Calculated properties

formula; space group; case; functional; remark; self-trapping energy E_ST [eV]
PdSe2O5; C2/c, monoclinic; self-localized hole; r²SCAN+rVV10; no self-trapped carrier was found; 0.00